Simulation summary

We ran HSE06 on r²SCAN geometries on a Zn atom (bonded to 4 O; 3.48 Å from the defect) at an O vacancy with one H 3.9 Å away (charge -1; as H on metal; the missing O was bonded to 4 Zn; the metals nearest to the vacant site are Zn at 1.6 Å, Zn at 1.8 Å, Zn at 1.9 Å, Zn at 2.1 Å and Zn at 2.9 Å) in amorphous Ga-Zn-O with Ga:Zn = 1:2 (remark: such values missed their lab check; a learned potential made the glass; it may ionize in a larger cell; metals trap two of the electrons, and in HSE06 such forms are almost never as stable as charge +1) and found that its ⁶⁷Zn quadrupolar coupling constant C_Q is 9.4 MHz.
We ran HSE06 on r²SCAN geometries on a Zn atom (bonded to 4 O; 3.80 Å from the defect) at interstitial H (charge +1; as a hydroxyl; nearest metals Zn at 2.4 Å, Zn at 2.6 Å, Zn at 3.1 Å, Ga at 3.1 Å and Zn at 3.1 Å) in amorphous Ga-Zn oxide (Ga:Zn = 1:5) (remark: such values missed their lab check; a learned potential made the glass) and found that its ⁶⁷Zn quadrupolar coupling constant C_Q is 16.7 MHz.
We ran r2SCAN on a Zn atom (bonded to 4 O and 1 H; to 4 O without the defect; 1.79 Å from the defect) at interstitial H (charge -1; as H on metal; nearest metals Zn at 1.6 Å, Zn at 1.8 Å, Zn at 2.5 Å, In at 2.9 Å and Zn at 3.3 Å) in amorphous In-Zn oxide (In:Zn = 1:2) (remark: such values missed their lab check; a learned potential made the glass; usually not the lowest form at this charge) and found that its ⁶⁷Zn quadrupolar coupling constant C_Q is 20.5 MHz and its asymmetry parameter η of the electric field gradient tensor is 0.71.
We ran HSE06 on r²SCAN geometries on a Zn atom (bonded to 4 O; 3.24 Å from the defect) (the lower in coupling of 2 such) at an O vacancy with one H 2.2 Å away (charge -1; as H on metal; the missing O was bonded to 1 In and 3 Zn; the metals nearest to the vacant site are Zn at 1.6 Å, In at 1.9 Å, Zn at 2.1 Å, Zn at 2.2 Å and Zn at 3.2 Å) in amorphous In-Zn-O with In:Zn = 1:3 (remark: such values missed their lab check; a learned potential made the glass; the structure isn't a minimum in HSE06; it may ionize in a larger cell; metals trap two of the electrons, and in HSE06 such forms are almost never as stable as charge +1; the sign means little, as η is near 1) and found that its ⁶⁷Zn quadrupolar coupling constant C_Q is -27.5 MHz.
When a Zn atom (bonded to 4 O; 3.52 Å from the defect) at interstitial H (charge -1; as H on metal; nearest metals In at 1.8 Å, Zn at 2.7 Å, In at 2.8 Å, Zn at 2.9 Å and Zn at 2.9 Å) in amorphous In-Zn-O with In:Zn = 1:5 is calculated with LAK on r²SCAN geometries (remark: such values missed their lab check; a learned potential made the glass; usually not the lowest form at this charge; includes a lasting rearrangement of the glass), the ⁶⁷Zn quadrupolar coupling constant C_Q is 14.3 MHz.
We ran HSE06 on r²SCAN geometries on a Zn atom (bonded to 4 O; 3.53 Å from the defect) at interstitial H (charge +1; as a hydroxyl; nearest metals Ga at 2.4 Å, Ga at 2.4 Å, Zn at 2.5 Å, Zn at 2.6 Å and Zn at 2.9 Å) in amorphous Ga-Zn-O with Ga:Zn = 1:1 (remark: such values missed their lab check; a learned potential made the glass) and found that its ⁶⁷Zn quadrupolar coupling constant C_Q is -20.2 MHz.
We ran LAK on r²SCAN geometries on a Zn atom (bonded to 4 O; to 5 O without the defect; 3.91 Å from the defect) at an O vacancy holding two H (charge 0; as two H on metals; the missing O was bonded to 1 Ga and 3 Zn; nearest metals Zn at 1.9 Å, Zn at 2.0 Å, Zn at 2.5 Å, Ga at 3.2 Å and Zn at 3.3 Å) in amorphous In-Ga-Zn oxide (In:Ga:Zn = 2:1:3) (remark: such values missed their lab check; a learned potential made the glass) and found that its ⁶⁷Zn quadrupolar coupling constant C_Q is 24.5 MHz.